First-principles data

La2STe2 [Cmc21] by HSE06 → theoretical smallest direct gap 1.881 eV
K₄InBr₅ [I4/m, No. 87], (001) surface, 9.8 Å film by HISS → theoretical smallest direct gap 4.205 eV
Sn₂Si₅ [C2/m, No. 12] by PBEsol (remark: doubtful: the gap is so narrow that the bands may be crossed or inverted) → theoretical smallest direct gap 0.099 eV
antiferroelectric potassium cyanide, (001) surface, 5.3 Å film by N12-SX → theoretical smallest direct gap 6.686 eV